| formula | case | method | remark | net W growth per cycle (300 °C) [atoms/nm²] |
|---|---|---|---|---|
| WCl6/H2O thermal ALD process for W on W(110) | doses: 10 Pa for 2 s then 100 Pa for 10 s, with 5 s purges | a mean-field microkinetic model on RPBE//rev-vdW-DF2 (worse than guessing on published processes) | this model missed its lab check; saturation is unsure, as dense layers rebuild the surface; no growth of W; that may be false, as this functional puts deposition too far uphill | 0.00 |